Simulation summary

1. ZnHfCl6 [P-31c]: r²SCAN+rVV10 electron band mass 2.60 m0
2. Na₃Ni₂SnO₆ [No. 2]: r²SCAN+U electron band mass 3.70 m0